Calculated properties

| Compound | Space group | System | Functional | Remark | Result |
|---|---|---|---|---|---|
| perovskite SrZrO3 with 2 Na for Sr and 1 O vacancy in 8 formula units | - | lowest arrangement found, stress-free, space group Pm, pseudocubic axes a ≤ b ≤ c, single domain at 0 K and fixed strain | r²SCAN+rVV10 with PBEsol's Born charges and ε∞ | not checked against measurements; the cell is polar, so this may be a frozen ferroelectric's response | large-signal permittivity along c over ±1 MV/cm 32.4; induced polarization along c at 1 MV/cm 2.78 μC/cm²; energy storage density at 1 MV/cm along c 1.38 J/cm³ |
| product adduct in the gas-phase ligand-exchange reaction of SnCl2 with BBr3 to give SnBrCl and BBr2Cl | - | singlet | ωB97X-D3(BJ) | - | B-Cl bond distance (bond that forms during the reaction) 1.80 angstrom; Mayer bond order of the new B–Cl bond made by the reaction 1.24 |
| pristine β-Si3N4(10-10) | - | C atom (in a molecule with no bond to the surface; bonded to 3 H and Ga; C-Ga 1.92 Å) of intact adsorbed GaMe3, coverage 0.76 per nm² | r²SCAN ΔSCF on r²SCAN+rVV10 geometries | not checked against measurements; partly dissociated, with a bond stretched by over 18%; at best metastable, as a reacted form is lower | initial-state contribution to the C 1s core-level shift relative to C bonded to 3 H and Ga in gaseous GaMe3 3.56 eV |
| cubic yttrium(III) oxide | - | Sb_Y center, on the Y site with 6 O neighbours at a mean 2.28 Å, net spin 1 μB at charge -1 and 0 μB at charge -2 | HISS | one charge is never the lowest (negative U); this method missed its lab check | (−/2−) defect level above the top of the valence band 4.82 eV; (−/2−) defect level below the bottom of the conduction band 1.60 eV |
| aqueous MoO2(OH)-OMoO2OH + OH⁻ reaction (Mo–O cleavage, MoO3 cluster model) | - | no further explicit waters, etchant at 1 mol/L, hydrolysis | r²SCAN-D4/SMD//B3LYP-D4 | this method missed its lab check; the change with temperature is unreliable; the metal has fewer neighbors than in many solids, so may react far more easily than its film; the metal may hold too few waters; with so few waters the barrier may be far off; ωB97M-V's barriers on metals are below measured ones; forms with a further bridge, which can be much lower, were left out | log₁₀(k_TST/s⁻¹) per bond (80 °C, [etchant] = 1 M) 9.6 |
| ordered Hf0.5Zr0.5O2 | Pc, #7 | Cr_Hf center, net spin 2 μB at charge 0 and 3 μB at charge -1 | r²SCAN | the host also self-traps holes; such energies were too low in their lab check | vertical optical emission energy, defect to valence band, charge -1 before capture 0.32 eV; vertical valence-band-to-defect transition energy, initial charge 0 2.50 eV |
| wurtzite-type AlN with beryllium substituted on 4.17% and titanium on 4.17% of the cation sites | - | stress-free, one quasi-random Al44Be2Ti2N48 cell | GGA-PBEsol | the same calculation in r2SCAN+rVV10 missed its lab check | high-frequency dielectric constant perpendicular to the c axis 4.75; electronic dielectric constant along [0001] 5.04 |
| second transition state in the aqueous cleavage of the Ge-O bond of Ge(OH)3-OSiH3 (a cluster model of SiGe's oxide) by water | - | 1 further explicit water, in pure water, associative path; at this point: Ge-O breaks and 2 H transfers | B3LYP-D4/C-PCM | - | Ge–O(leaving group) distance 1.933 angstrom; magnitude of the imaginary wavenumber 375 cm-1 |